Computed values

formula; symmetry; case; theory; remark; result
gamma-MoCuO4; -; point defect In_Cu (site 2 of 3), 1 in every 6 substituted; r²SCAN; -; "unit-cell edge length a 6.410 angstrom; lattice parameter b 7.939 angstrom; lattice parameter c 9.719 angstrom; mean dopant–neighbour distance over the 5 closest atoms 2.090 angstrom; ΔV/V (per-atom volumes) 1.738 %"
(0 1 0) ZnAu4Ge surface; Fddd; t_film = 11.3 Å; GGA-PBEsol; -; work function Φ 5.02 eV
InMoNb14; P4/mmm; point defect V_Nb^× (site 5 of 5), simulation box of 32 atoms; r²SCAN; doubtful: the result may have an error that comes from the set-up or the analysis; average outward breathing displacement of the defect's nearest neighbours -0.027 angstrom
CuRh5Sc2B2; P4/mbm; point defect Fe_Cu, 1 in every 4 substituted; vdW-DF2; doubtful: it includes the strain energy of another functional's geometry; substitution energy E_sub -0.17 eV
TaLuN2O; Pmc21; point defect V_N^× (site 1 of 3), 40 atoms per supercell, pure elements as reference; r2SCAN+D3(BJ)+SOC; doubtful: it includes the strain energy of another functional's geometry; defect formation enthalpy ΔH_f 3.88 eV
Sc2CoAs; Amm2; Zn substituting for As, 1 in 6; r²SCAN; -; "unit-cell edge length a 3.914 angstrom; lattice parameter b 3.571 angstrom; lattice parameter c 9.938 angstrom; mean dopant–neighbour distance over the 9 closest atoms 2.733 angstrom; ΔV/V (per-atom volumes) 0.245 %"
MoNb7; P4/mmm; point defect Mo_Nb^× (site 1 of 4), Mo-rich environment, 32 atoms per supercell; HSE; doubtful: it includes the strain energy of another functional's geometry; defect formation enthalpy ΔH_f -0.19 eV
Lu2Si2O7; C2/m; point defect Nb_Si, 1 in every 6 substituted; r²SCAN; doubtful: two programs disagree under PBEsol; max. atomic spin moment m_s 0.456 μB
(1 0 0) AlAg2BSe4 surface; I-4; t_film = 11.5 Å; mBEEF; -; theoretical band gap 1.00 eV
Cu5Pd4; Immm; point defect V_Cu^× (next to 8 Cu and 4 Pd), simulation box of 27 atoms; r2SCAN+D3(BJ); -; density of states within about 0.4 eV of the Fermi energy 0.606 states/eV per atom
(1 1 0) AlRu2Si surface; P4/mmm; t_film = 6.2 Å; rVV10; -; work function Φ 4.94 eV
Al4Co3Rh; P4/mmm; point defect Ru_Rh, 1 in every 4 substituted; LAK; doubtful: it includes the strain energy of another functional's geometry; substitution energy E_sub 0.38 eV
InPt3; I4/mmm; -; MS-B86bl; -; "density of states within about 0.2 eV of the Fermi energy 0.933 states/eV per atom; Fermi-surface average of v_F 3.221 10⁵ m/s"
SnGeBi4Te8; P2/m; two-dimensional crystal, 2 ML; HSEsol; -; theoretical band gap 0.93 eV
AuTi3N; Pm-3m; point defect V_N^×, simulation box of 35 atoms; HSE; -; "total magnetic moment per cell 7.66 μB; max. atomic spin moment m_s 0.871 μB"
NiCsC3N3S3; P21/c; point defect V_N^× (site 2 of 3), simulation box of 44 atoms; PBEsol+U; -; "theoretical width of the largest electronic gap close to E_F 1.047 eV; theoretical ε(lowest unoccupied) − ε(highest occupied) 1.047 eV"